Simulation summary

Crystal; Space group; System; experiment; Functional; Remark; Result
GaAl4PSb4; Imm2; -; -; PET-MAD-S 1.6 (machine-learned potential); -; "Hill shear modulus 30.61 GPa; Hill Young's modulus E_H 77.19 GPa; isotropic Poisson ratio (VRH) 0.261; empirically predicted hardness H_V 4.623 GPa; isotropic aggregate V_P 4.739 km/s; transverse sound velocity v_t of the polycrystalline aggregate 2.696 km/s"
CsCaSbCl6; P312; -; -; HSE06; -; calculated band gap 4.43 eV
tetragonal sodium gallium oxide (NaGaO2); I-42d; -; -; PBEsol; -; "absorption edge at α = 10 μm⁻¹ 3.909 eV; optical reflectivity at a wavelength of 589 nm 9.318 %; refractive index n (λ = 589 nm) 1.879; k (589 nm) 0.000; refractive index n (λ = 193 nm) 1.597; k (193 nm) 0.461"
tetragonal intermetallic WMo; P4/nmm; (100) slab, 6.7 Å film; -; r2SCAN; -; DOS near E_F (about ±0.2 eV) 0.800 states/eV per atom
hexagonal intermetallic Mg3Pd2Ag3; P-62m; Mn_Mg, 1 in 9; -; PBEsol; -; substitution energy 1.30 eV
orthorhombic NbW3S6Se2; Imm2; -; -; GFN1-xTB (tight binding); -; DOS near E_F (about ±0.4 eV) 0.435 states/eV per atom
copper phosphide (Cu2P); -; film with its surfaces parallel to the (111) planes, about 12 Å thick; -; LDA; -; DOS near E_F (about ±0.2 eV) 0.439 states/eV per atom
tetragonal intermetallic AuAg12In2Sn; P4mm; -; -; N12; -; DOS near E_F (about ±0.4 eV) 0.294 states/eV per atom
monoclinic intermetallic Cu5Pd3Sn3; Cm; -; -; r2SCAN+rVV10; -; DOS near E_F (about ±0.4 eV) 0.293 states/eV per atom
monoclinic Hg6ZnSe3Te4; Cm; Se_i⁰, 42-atom cell, from the pure elements; -; BEEF-vdW; doubtful: it includes the strain energy of another functional's geometry; formation enthalpy 1.32 eV
Sc2MoMn; P4mm; -; -; PBEsol; -; volume 17.4 A^3/atom
AcZnAsO; P4/nmm; (100) surface, 4.1 Å film; -; r2SCAN; -; surface energy γ 0.83 J m-2
W; Im-3m; -; -; LDA; -; DOS near E_F (about ±0.4 eV) 0.491 states/eV per atom
monoclinic VMo3Ge5Si3; Pm; -; -; HSE12s; -; DOS near E_F (about ±0.4 eV) 0.223 states/eV per atom
scandium silver carbide (Sc2Ag2C); -; film with its surfaces parallel to the (11-20) planes, about 10 Å thick (on the ordered crystal's own axes), with Hf for the outermost Sc; -; r2SCAN; -; work function φ 3.57 eV
Sc4SiTe3; I4/mmm; (100) surface, 8.5 Å film; -; r2SCAN; -; work function φ 3.37 eV
rhombohedral indium oxide (In2O3); R-3; (11-20) slab, 11.1 Å film; In2O3 (Ia-3): electron affinity 4.5 eV; TM; -; electron affinity 5.58 eV
hexagonal magnesium scandium gold silicide (MgScAu2Si2); P-6m2; (11-20) slab, 6.3 Å film; -; r2SCAN; -; calculated band gap 0.00 eV
tetragonal intermetallic W3Mo; I4/mmm; Va_W⁰ (site 3 of 3), 32-atom cell, W-rich; -; PET-MAD-S 1.6 (machine-learned potential); -; formation enthalpy 3.54 eV
orthorhombic intermetallic Au5Ag6Zn; Immm; (001) slab, 18.1 Å film; -; PBEsol; -; work function φ 4.73 eV
CsAgTeCl6; P312; -; -; PBEsol; -; "lattice parameter a 6.926 angstrom; c lattice constant 7.496 angstrom; D_calc 3.098 g cm⁻³; nearest-neighbor distance averaged over all atoms 2.672 angstrom; closest atom–atom distance 2.556 angstrom"
rhombohedral titanium hafnium molybdenum carbide (Ti2Hf2MoC5); R-3m; Va_Hf⁰, 40-atom cell; -; r2SCAN; -; "average outward relaxation of the first-neighbor shell around the defect 0.040 angstrom; maximum change in position of a host atom 0.102 angstrom"
monoclinic hafnium sulfide (Hf4S); P2/c; (001) slab, 5.7 Å film; -; r2SCAN; -; work function φ 3.37 eV
monoclinic Hg3SSe2; Cc; (010) slab, 6.4 Å film; -; r2SCAN; -; electron affinity 4.61 eV